Simulation summary

Crystal, Space group, System, Theory, Remark, Result, experimental value
SrO₂ (strontium peroxide), I4/mmm, compare: structure, BEEF-vdW, -, formation energy calculated with the BEEF-vdW functional -1.952 eV/atom; standard deviation σ_BEEF of the formation energy E_f 0.280 eV/atom; ensemble spread of the energy difference from the lower-energy structure in the trial report 8 meV/atom; ensemble fraction with E < E(lower structure reported in the trial) 0.00 %, formation enthalpy = -641.42 kJ/mol (298 K)
Cr3RhN, Pm-3m, compare: mixture, BEEF-vdW, -, formation energy calculated with the BEEF-vdW functional -0.203 eV/atom; standard deviation σ_BEEF of the formation energy E_f 0.141 eV/atom; ensemble error estimate for the energy with respect to the mixture of competing phases 45 meV/atom; fraction of the ensemble in which it is lower in energy than the mixture of competing phases 76 %, -
TaO (tantalum monoxide), Pm3̄m, compare: mixture, BEEF-vdW, -, formation energy calculated with the BEEF-vdW functional -1.911 eV/atom; standard deviation σ_BEEF of the formation energy E_f 0.235 eV/atom; ensemble error estimate for the energy with respect to the mixture of competing phases 38 meV/atom; fraction of the ensemble in which it is lower in energy than the mixture of competing phases 24 %, -
YCaSi₂, Amm2, compare: mixture, BEEF-vdW, -, formation energy calculated with the BEEF-vdW functional -0.637 eV/atom; standard deviation σ_BEEF of the formation energy E_f 0.097 eV/atom; ensemble error estimate for the energy with respect to the mixture of competing phases 13 meV/atom; fraction of the ensemble in which it is lower in energy than the mixture of competing phases 0.00 %, -
LiZrGa2, P4/mmm, compare: mixture, BEEF-vdW, -, formation energy calculated with the BEEF-vdW functional -0.457 eV/atom; standard deviation σ_BEEF of the formation energy E_f 0.070 eV/atom; ensemble error estimate for the energy with respect to the mixture of competing phases 21 meV/atom; fraction of the ensemble in which it is lower in energy than the mixture of competing phases 30 %, -
ZnAg₃Ca₄, Pmm2, compare: elements, BEEF-vdW, -, formation energy calculated with the BEEF-vdW functional -0.333 eV/atom; standard deviation σ_BEEF of the formation energy E_f 0.132 eV/atom, -
cubic platinum dibismuthide, -, compare: structure, BEEF-vdW, -, formation energy calculated with the BEEF-vdW functional -0.198 eV/atom; standard deviation σ_BEEF of the formation energy E_f 0.068 eV/atom; ensemble spread of the energy difference from the lower-energy structure in the trial report 9 meV/atom; ensemble fraction with E < E(lower structure reported in the trial) 23 %, -
Zr₅HfN₃, Cmmm, compare: elements, BEEF-vdW, -, formation energy calculated with the BEEF-vdW functional -1.181 eV/atom; standard deviation σ_BEEF of the formation energy E_f 0.145 eV/atom, -
Ba₃Ge₅, Cmcm, compare: mixture, BEEF-vdW, -, formation energy calculated with the BEEF-vdW functional -0.578 eV/atom; standard deviation σ_BEEF of the formation energy E_f 0.072 eV/atom; ensemble error estimate for the energy with respect to the mixture of competing phases 26 meV/atom; fraction of the ensemble in which it is lower in energy than the mixture of competing phases 39 %, -
LaP₃O₉ (lanthanum metaphosphate), C222₁, compare: mixture, BEEF-vdW, -, formation energy calculated with the BEEF-vdW functional -2.515 eV/atom; standard deviation σ_BEEF of the formation energy E_f 0.180 eV/atom; ensemble error estimate for the energy with respect to the mixture of competing phases 8 meV/atom; fraction of the ensemble in which it is lower in energy than the mixture of competing phases 97 %, -
Ga₂MgY₂, P4/mbm, compare: mixture, BEEF-vdW, -, formation energy calculated with the BEEF-vdW functional -0.552 eV/atom; standard deviation σ_BEEF of the formation energy E_f 0.072 eV/atom; ensemble error estimate for the energy with respect to the mixture of competing phases 13 meV/atom; fraction of the ensemble in which it is lower in energy than the mixture of competing phases 29 %, -
Ti2Si2O7, C2/m, compare: mixture, BEEF-vdW, relaxed again into space group P-1, formation energy calculated with the BEEF-vdW functional -2.765 eV/atom; standard deviation σ_BEEF of the formation energy E_f 0.268 eV/atom; ensemble error estimate for the energy with respect to the mixture of competing phases 27 meV/atom; fraction of the ensemble in which it is lower in energy than the mixture of competing phases 0.00 %, -
Ni₆LaGe₄, P6̄m2, compare: mixture, BEEF-vdW, -, formation energy calculated with the BEEF-vdW functional -0.433 eV/atom; standard deviation σ_BEEF of the formation energy E_f 0.101 eV/atom; ensemble error estimate for the energy with respect to the mixture of competing phases 27 meV/atom; fraction of the ensemble in which it is lower in energy than the mixture of competing phases 34 %, -
Sc5Zr4N10, C2/m, compare: mixture, BEEF-vdW, -, formation energy calculated with the BEEF-vdW functional -1.703 eV/atom; standard deviation σ_BEEF of the formation energy E_f 0.247 eV/atom; ensemble error estimate for the energy with respect to the mixture of competing phases 9 meV/atom; fraction of the ensemble in which it is lower in energy than the mixture of competing phases 0.00 %, -